Q: What does r²SCAN give for a (001)-oriented Co₄Ge₆In surface (space group No. 121) (treated as non-magnetic)?
A: The surface energy is 1.0 J/m².

Task: estimate the r²SCAN result for the (321) surface of Ti4VSi3 (space group I4/mcm).
Answer: surface energy 2.3 J/m²

Task: estimate the r²SCAN result for a (100)-oriented ordered Cd₀.₇₅Zn₀.₂₅S surface (space group No. 215).
Answer: surface energy 0.7 J/m²

Q: What does r²SCAN give for a (011)-oriented Hf₁₅NbO₃₂ surface (space group No. 1) (remark: may be polar)?
A: The surface energy is 1.3 J/m².

Q: What does r²SCAN give for the (010) surface of Ca3GeO (space group Pnma) (remark: may be polar)?
A: The surface energy is 1.1 J/m².

Task: estimate the r²SCAN result for a (101̄0)-oriented CaNi₅ surface (space group No. 191) (treated as non-magnetic).
Answer: surface energy 1.9 J/m²

Q: What does r²SCAN give for the (01-1) surface of Mg2Zr5O12 (space group P-1)?
A: The surface energy is 1.1 J/m².

Q: What does r2SCAN+rVV10 give for a (041)-oriented GaLaSn surface (space group No. 63)?
A: The surface energy is 0.4 J/m².

Q: What does r²SCAN give for a (112)-oriented Ge₈NiSc₄ surface (space group No. 25) (treated as non-magnetic)?
A: The surface energy is 1.1 J/m².

Q: What does PBEsol give for a (112)-oriented AuSc₂ surface (space group No. 62)?
A: The surface energy is 1.5 J/m².

Q: What does r2SCAN+rVV10 give for a (113)-oriented ordered Mg₀.₅Zn₀.₅S surface (space group No. 115)?
A: The surface energy is 0.9 J/m².

Q: What does r²SCAN give for a (111̄)-oriented HfO₄Sn surface (space group No. 13)?
A: The surface energy is 1.4 J/m².

Q: What does r²SCAN give for a (103)-oriented CoNiZr surface (space group No. 74)?
A: The surface energy is 2.2 J/m².

Q: What does optB86b-vdW give for a (001)-oriented HfSeTa surface (space group No. 129)?
A: The surface energy is 0.3 J/m².

Task: estimate the r²SCAN result for a (010)-oriented FeMn₂Sn₃ surface (space group No. 65).
Answer: surface energy 1.1 J/m²

Q: What does r2SCAN+D4 give for a (001)-oriented NbSeTe surface (space group No. 11)?
A: The surface energy is 0.1 J/m².